Calculated properties

1. Zr₃TaSi₂ in No. 42, neutral Si monovacancy, pure-element reservoirs, 36-atom supercell: r²SCAN formation energy E_f 3.90 eV
2. Ge₅Si in No. 4, neutral Ge monovacancy (site 2 of 5), 24-atom supercell, Si-rich conditions: HSE (remark: doubtful: it includes the strain energy of another functional's geometry) formation energy E_f 3.31 eV
3. La₂Ni₄GaSi₃ in No. 115, neutral Ga antisite on the Ni site (site 2 of 3), pure-element reservoirs, 30-atom supercell: AM05 (remark: doubtful: it includes the strain energy of another functional's geometry) formation energy E_f 0.07 eV
4. BaAu₄In₆ in No. 187, neutral Au monovacancy (8-fold site), pure-element reservoirs, 33-atom supercell: HSE (remark: doubtful: it includes the strain energy of another functional's geometry) formation energy E_f 0.93 eV
5. Pb₇S₅SeTe in No. 8, neutral Cu in an interstitial position, pure-element reservoirs, 42-atom supercell: AM05 (remark: doubtful: it includes the strain energy of another functional's geometry) formation energy E_f 1.21 eV
6. CaMgIn in No. 157, neutral Ca antisite on the Mg site, pure-element reservoirs, 27-atom supercell: r²SCAN-L (remark: doubtful: it includes the strain energy of another functional's geometry) formation energy E_f 0.10 eV
7. BaScP₂O₈ in No. 164, neutral Li in an interstitial position, pure-element reservoirs, 36-atom supercell: GGA-PBEsol formation energy E_f -4.40 eV
8. In₂AlP₃ in No. 20, neutral In antisite on the Al site, pure-element reservoirs, 24-atom supercell: HSE (remark: doubtful: it includes the strain energy of another functional's geometry) formation energy E_f 0.88 eV
9. Ge₃Si₁₃ in No. 25, neutral Li in an interstitial position, 32-atom supercell, Ge-rich conditions: rev-vdW-DF2 (remark: doubtful: it includes the strain energy of another functional's geometry) formation energy E_f 0.42 eV
10. Mg₃InAlO₆ in No. 160, neutral native Mg interstitial, pure-element reservoirs, 33-atom supercell: HSE (remark: doubtful: it includes the strain energy of another functional's geometry) formation energy E_f 2.40 eV
11. TaNiSi in No. 189, neutral Ta monovacancy, pure-element reservoirs, 27-atom supercell: SevenNet-l3i5 (machine-learned potential) formation energy E_f 1.38 eV
12. TiTaIr₂Co₄ in No. 25, neutral Ta antisite on the Ti site, pure-element reservoirs, 32-atom supercell: r²SCAN+rVV10 formation energy E_f 0.21 eV
13. InAl₂B₃N₆ in No. 8, neutral N monovacancy (site 1 of 6), pure-element reservoirs, 36-atom supercell: DFT-LDA (remark: doubtful: it includes the strain energy of another functional's geometry) formation energy E_f 4.34 eV
14. Cu6InSi in Pmm2, neutral Si-on-Cu antisite (site 4 of 4), 32-atom cell, from the pure elements: GGA-PBEsol formation energy E_f 0.46 eV
15. Zr3Nb4N7 in Cm, neutral N vacancy (site 7 of 7), 42-atom cell, from the pure elements: PET-OMAD-S (machine-learned potential) formation energy E_f 2.30 eV
16. MgPd₂Ga in No. 194, neutral Mg monovacancy, pure-element reservoirs, 32-atom supercell: r²SCAN formation energy E_f 2.41 eV
17. Sn₄SiGe₃ in No. 6, neutral Si antisite on the Ge site (next to 1 Si and 3 Sn), pure-element reservoirs, 32-atom supercell: HSE (remark: doubtful: it includes the strain energy of another functional's geometry) formation energy E_f 0.13 eV
18. AgGaBr₂I₂ in No. 1, neutral He in an interstitial position, pure-element reservoirs, 30-atom supercell: HSE (remark: doubtful: it includes the strain energy of another functional's geometry) formation energy E_f 0.20 eV
19. Tl₂MnCl₂Br₄ in No. 139, neutral Br monovacancy, pure-element reservoirs, 36-atom supercell: r²SCAN formation energy E_f 0.48 eV
20. UAu₂Al₂ in No. 67, neutral Au antisite on the U site, pure-element reservoirs, 30-atom supercell: MS1 (remark: not the ground state; doubtful: it includes the strain energy of another functional's geometry) formation energy E_f -0.07 eV
21. MgCd₄HgTe₆ in No. 8, neutral native Mg interstitial, pure-element reservoirs, 36-atom supercell: r²SCAN+D3(BJ)-ATM (remark: doubtful: it includes the strain energy of another functional's geometry) formation energy E_f -0.42 eV
22. Sr₂Pd₃InSn₄ in No. 115, neutral Pd antisite on the Sn site (site 3 of 3), pure-element reservoirs, 30-atom supercell: r²SCAN formation energy E_f 0.51 eV
23. LaZrN₂ in No. 166, neutral N monovacancy, pure-element reservoirs, 28-atom supercell: GGA-PBEsol formation energy E_f 3.44 eV
24. MoGeO4 in I41md, neutral Ge vacancy, 24-atom cell, from the pure elements: r²SCAN+rVV10 (remark: doubtful: it includes the strain energy of another functional's geometry) formation energy E_f 2.79 eV
25. La₂Ni₃GaGe₄ in No. 115, neutral native Ge interstitial, pure-element reservoirs, 30-atom supercell: GAM (remark: doubtful: it includes the strain energy of another functional's geometry) formation energy E_f 3.29 eV
26. Ba3Sr3Ca8 in P-1, neutral Sr vacancy (next to 4 Ba, 6 Ca and 2 Sr), 28-atom cell, from the pure elements: PET-OMAD-S (machine-learned potential) formation energy E_f 0.77 eV
27. HfNbNiSi2 in C2/m, neutral Hf interstitial, 30-atom cell, from the pure elements: OFR2 (remark: doubtful: it includes the strain energy of another functional's geometry) formation energy E_f 4.50 eV
28. LaAg₅ in No. 216, neutral B in an interstitial position, 24-atom supercell, La-rich conditions: GGA-PBEsol formation energy E_f 2.02 eV
29. NbFeCo₄ in No. 216, neutral Nb monovacancy, pure-element reservoirs, 24-atom supercell: GGA-PBEsol formation energy E_f 4.20 eV
30. Hf₄Ta₂Al₃C₃ in No. 15, neutral Al antisite on the Ta site, pure-element reservoirs, 24-atom supercell: SevenNet-0 (machine-learned potential) formation energy E_f 1.53 eV
31. In₅AlAs₄Sb₂ in No. 1, neutral As antisite on the In site (site 1 of 5), pure-element reservoirs, 24-atom supercell: HSE (remark: doubtful: it includes the strain energy of another functional's geometry) formation energy E_f 1.96 eV
32. NbW₄S₁₀ in No. 8, neutral S monovacancy (site 3 of 10), pure-element reservoirs, 30-atom supercell: rev-vdW-DF2 (remark: doubtful: it includes the strain energy of another functional's geometry) formation energy E_f 3.44 eV